CsRb2KH4 in Cmmm; hybrid DFT (HSE06); unit-cell parameter a: 8.555 Å; cell parameter along the b axis: 12.07 Å; lattice parameter c: 4.254 Å; mass per unit volume: 2.623 g/cc; average nearest-neighbor distance: 2.965 Å